First-principles data

Crystal	Symmetry	Theory	Result	experimental value
manganese tetrafluoride	Pna2_1	r2SCAN+U	calculated density 2.10 g/cc; decomposition energy ΔE_d (compound minus competing phases) 22 meV/atom	-
Hg2CeO2F4	P-3m1	r2SCAN+rVV10	calculated density 8.70 g/cc; E_coh 4.02 eV per atom	-
Au4Ba2H	P-6m2	r²SCAN	calculated density 10.15 g/cc; decomposition energy ΔE_d (compound minus competing phases) 43 meV/atom; E_coh 3.54 eV per atom; density of states at the Fermi energy 0.22 per eV per atom	-
anatase-type tin dioxide	I4_1/amd	r²SCAN	calculated density 6.13 g/cc; decomposition energy ΔE_d (compound minus competing phases) 86 meV/atom; E_coh 4.76 eV per atom	SnO2 (P42/mnm): cohesive energy 1381.1 kJ/mol (standard enthalpy of atomisation at 298 K); SnO2 (tetragonal, P42/mnm): density 6950 kg/m³ (293 K)
GaZn2NaO4	I-42m	r²SCAN	calculated density 4.88 g/cc; decomposition energy ΔE_d (compound minus competing phases) 34 meV/atom; E_coh 4.09 eV per atom	-
BiTaO4	P2/c	r2SCAN+rVV10	calculated density 9.55 g/cc; E_coh 6.17 eV per atom	BiTaO4 (phase not stated): density 9.149 g/cm³ (from XRD lattice parameters)
Rb2ScNpO6	Fm-3m	r²SCAN	calculated density 6.25 g/cc; decomposition energy ΔE_d (compound minus competing phases) 63 meV/atom; E_coh 5.49 eV per atom	-
magnesium indium telluride	Pmn2_1	r2SCAN+rVV10	calculated density 5.16 g/cc; E_coh 3.05 eV per atom	MgIn2Te4 (β-Cu2HgI4 type, I-42m): density 5.39 g/cm³
AcPo	Fm-3m	r2SCAN+rVV10	calculated density 9.13 g/cc; decomposition energy ΔE_d (compound minus competing phases) -53 meV/atom; E_coh 4.56 eV per atom; density of states at the Fermi energy 0.68 per eV per atom	-
Mg2Ti3B2O4	P-6m2	r²SCAN	calculated density 4.56 g/cc; decomposition energy ΔE_d (compound minus competing phases) 46 meV/atom; E_coh 6.11 eV per atom; density of states at the Fermi energy 0.04 per eV per atom	-
ZnPtSr	Pnma	r²SCAN	calculated density 8.86 g/cc; decomposition energy ΔE_d (compound minus competing phases) 6 meV/atom; E_coh 3.75 eV per atom; density of states at the Fermi energy 0.30 per eV per atom	-
ThSbTe	Immm	r2SCAN+rVV10	calculated density 8.18 g/cc; decomposition energy ΔE_d (compound minus competing phases) 60 meV/atom; E_coh 5.05 eV per atom	-